{"formula": "ScBeSi", "sg": "I41md", "xc": "r2SCAN", "mass per unit volume [g/cm³]": 3.00, "energy above the lowest-energy combination of other phases [meV atom⁻¹]": 20, "cohesive energy Ec [eV/atom]": 4.78, "DOS(EF) [per eV per atom]": 0.40}
{"formula": "Eu2SiO3S", "sg": "C2/m", "xc": "r²SCAN+rVV10", "mass per unit volume [g/cm³]": 6.30, "energy above the lowest-energy combination of other phases [meV atom⁻¹]": 112, "cohesive energy Ec [eV/atom]": 5.95}
{"formula": "Tl3HgTeO5", "sg": "P-1", "xc": "r²SCAN+rVV10", "mass per unit volume [g/cm³]": 9.33, "energy above the lowest-energy combination of other phases [meV atom⁻¹]": 22, "cohesive energy Ec [eV/atom]": 3.34}
{"formula": "HgSb2O6", "sg": "P-31m", "xc": "r²SCAN+rVV10", "mass per unit volume [g/cm³]": 7.61, "energy above the lowest-energy combination of other phases [meV atom⁻¹]": 2, "cohesive energy Ec [eV/atom]": 3.95}